Calculated properties

When triclinic HgZnPt₂Hf₂ (#2) is calculated with PBEsol (remark: doubtful: the cell and its end members may not have kept one structure), the mixing enthalpy with respect to Cmcm HfPtZn and Cmcm HfPtHg is -10.31 meV atom⁻¹.